HSE06 gives an O vacancy near the interface between monoclinic HfO₂(001) and amorphous SiO₂, HfO₂ on top (distance from interface 1 into the amorphous SiO₂: 6.2 Å) (remark: one site in one model; a metastable level; this method missed its lab check) a transition level above valence band of monoclinic HfO2 (+1/0) of 1.14 eV.